Simulation summary

| compound | space group | system | theory | remark | result |
|---|---|---|---|---|---|
| Au<sub>4</sub>SrSb | F-43m | neutral oxygen interstitial (O<sub>i</sub>), 24 atoms/cell | r2SCAN | - | N(E) within ~0.4 eV of E<sub>F</sub> 0.279 states/eV per atom |
| nickel monoboride | C2/c | - | PBEsol | - | N(E) within ~0.4 eV of E<sub>F</sub> 0.473 states/eV per atom |
| MoPt6Pd | P4/mmm | - | PBEsol | - | N(E) within ~0.4 eV of E<sub>F</sub> 1.021 states/eV per atom |
| Bi<sub>2</sub>YbO<sub>4</sub>I | P4/mmm | neutral iodine-on-bismuth antisite (I<sub>Bi</sub>), 32 atoms/cell | r2SCAN+SOC | - | N(E) within ~0.4 eV of E<sub>F</sub> 1.352 states/eV per atom |
| pyrite-type ruthenium oxide | - | - | HSE06 | - | N(E) within ~0.4 eV of E<sub>F</sub> 0.284 states/eV per atom |
| Fe2P-type Pt<sub>2</sub>Ge | - | - | HSE06 | - | N(E) within ~0.4 eV of E<sub>F</sub> 0.193 states/eV per atom |
| Ga<sub>3</sub>ZnTi<sub>12</sub> | P4/mmm | indium-on-gallium substitution (In<sub>Ga</sub>) (site 2 of 2), 1 in every 6 substituted | r2SCAN | - | N(E) within ~0.4 eV of E<sub>F</sub> 1.088 states/eV per atom |
| Zn<sub>2</sub>Cu<sub>5</sub>Au | Pbam | neutral zinc-site vacancy (V<sub>Zn</sub>), 32 atoms/cell | PBEsol | - | N(E) within ~0.4 eV of E<sub>F</sub> 0.300 states/eV per atom |
| Al<sub>2</sub>Pd<sub>5</sub> | P-1 | neutral aluminum-site vacancy (V<sub>Al</sub>), 28 atoms/cell | PBEsol | - | N(E) within ~0.4 eV of E<sub>F</sub> 0.451 states/eV per atom |
| Ba2SrAg6 | P-31m | neutral Sr-on-Ba antisite, 27-atom cell | PBEsol | - | N(E) within ~0.4 eV of E<sub>F</sub> 0.401 states/eV per atom |
| SnPt<sub>7</sub> | Fm-3m | neutral platinum-site vacancy (V<sub>Pt</sub>) (next to 12 Pt), 32 atoms/cell | optB88-vdW | - | N(E) within ~0.4 eV of E<sub>F</sub> 1.022 states/eV per atom |
| Ge<sub>3</sub>Bi<sub>2</sub>Te<sub>6</sub> | P1 | - | r2SCAN+rVV10 | - | N(E) within ~0.4 eV of E<sub>F</sub> 0.260 states/eV per atom |
| NiCu2 | P-3m1 | neutral B interstitial, 27-atom cell | PBEsol | - | N(E) within ~0.4 eV of E<sub>F</sub> 0.604 states/eV per atom |
| Sc<sub>5</sub>GeS<sub>5</sub> | C2/m | - | PBEsol | - | N(E) within ~0.4 eV of E<sub>F</sub> 0.216 states/eV per atom |
| Sn<sub>2</sub>TiZrS<sub>8</sub> | P2/m | bromine-on-sulfur substitution (Br<sub>S</sub>) (next to 2 Sn and 1 Ti), 1 in every 16 substituted | HSE06+D3(BJ) | - | N(E) within ~0.4 eV of E<sub>F</sub> 0.112 states/eV per atom |
| fcc zirconium | - | substitutional hafnium (Hf<sub>Zr</sub>), 1 in every 27 substituted | rMS-RPBEl | - | N(E) within ~0.4 eV of E<sub>F</sub> 1.455 states/eV per atom |
| AlCu<sub>9</sub>NiRu | P3m1 | neutral copper-site vacancy (V<sub>Cu</sub>) (next to 8 Cu), 36 atoms/cell | SG4 | - | N(E) within ~0.4 eV of E<sub>F</sub> 0.672 states/eV per atom |
| CuPdTi<sub>4</sub> | P2/m | - | OFR2 | - | N(E) within ~0.4 eV of E<sub>F</sub> 0.728 states/eV per atom |
| SnIn<sub>3</sub>Pt<sub>2</sub>Ca<sub>2</sub> | Cm | - | r2SCAN+SOC | - | N(E) within ~0.4 eV of E<sub>F</sub> 0.346 states/eV per atom |
| InLa<sub>5</sub>Te<sub>4</sub> | I4/m | selenium-on-tellurium substitution (Se<sub>Te</sub>), 1 in every 16 substituted | HSEsol | - | N(E) within ~0.4 eV of E<sub>F</sub> 0.367 states/eV per atom |
| ε-titanium monoxide | - | - | WC | doubtful: the average over energy may be far from the value at the Fermi level itself, and can even change the other way | N(E) within ~0.4 eV of E<sub>F</sub> 0.281 states/eV per atom |
| BaZn2GaP | I4mm | - | PBEsol | - | N(E) within ~0.4 eV of E<sub>F</sub> 0.201 states/eV per atom |
| ScPtNiSn | F-43m | neutral Ni-on-Sn antisite, 32-atom cell | HSE06 | - | N(E) within ~0.4 eV of E<sub>F</sub> 0.418 states/eV per atom |
| AgNiPd<sub>6</sub> | P4/mmm | neutral palladium-site vacancy (V<sub>Pd</sub>) (next to 4 Ni and 8 Pd), 32 atoms/cell | HSE06 | - | N(E) within ~0.4 eV of E<sub>F</sub> 0.453 states/eV per atom; spin polarisation of the electronic states near the Fermi level -49.80 %; total spin moment per cell 12.11 μ_B; maximum site-projected spin moment 1.473 μ_B |
| In<sub>5</sub>AgMg<sub>4</sub> | P4/mmm | - | MS0 | - | N(E) within ~0.4 eV of E<sub>F</sub> 0.365 states/eV per atom |
| Rh<sub>7</sub>Ba<sub>3</sub>B<sub>2</sub> | C2/m | neutral boron-site vacancy (V<sub>B</sub>), 36 atoms/cell | r2SCAN | - | N(E) within ~0.4 eV of E<sub>F</sub> 0.844 states/eV per atom |
| HfPo | P6<sub>3</sub>/mmc | (11-20) surface, 9.3 Å thick film | OFR2 | - | N(E) within ~0.4 eV of E<sub>F</sub> 0.631 states/eV per atom |
| TaMo4N5 | Amm2 | neutral N interstitial, 50-atom cell | r2SCAN | - | N(E) within ~0.4 eV of E<sub>F</sub> 0.460 states/eV per atom |
| PtBa<sub>2</sub>Si | Amm2 | germanium-on-silicon substitution (Ge<sub>Si</sub>), 1 in every 8 substituted | PBEsol | - | N(E) within ~0.4 eV of E<sub>F</sub> 0.643 states/eV per atom |
| CuNb<sub>5</sub>O<sub>6</sub> | Cm | near configuration | PBEsol | - | N(E) within ~0.4 eV of E<sub>F</sub> 0.344 states/eV per atom; pair interaction energy (negative = attractive) -0.238 eV |
| MoY<sub>3</sub>C<sub>3</sub> | Cmcm | lanthanum-on-yttrium substitution (La<sub>Y</sub>) (site 1 of 2), x_La = 16.7% | LDA | - | N(E) within ~0.4 eV of E<sub>F</sub> 0.389 states/eV per atom |
| TiWCo3Al3 | P-4m2 | Hf substituting for W, 1 in 4 | MS0 | - | N(E) within ~0.4 eV of E<sub>F</sub> 0.500 states/eV per atom; spin polarisation of the electronic states near the Fermi level -3.56 %; total spin moment per cell 24.16 μ_B; maximum site-projected spin moment 1.826 μ_B |